First-principles data

compound  system  method  remark  C 1s XPS chemical shift vs. C bonded to 3 H and one C in gaseous TEGa [eV]
dried amorphous SiO2, with strained, exposed Si and 1.4 free OH per nm²  C atom (in C2H5; bonded to 3 H and C) of reacted GaEt3 (split into C4H10Ga (on O) and C2H5 (on Si)), coverage 0.69 per nm²  PBEsol ΔSCF on r2SCAN+rVV10 geometries  not checked against measurements; one small patch, and a learned potential made the glass; the surface is metastable, as it has a lower form; other products may be lower  0.52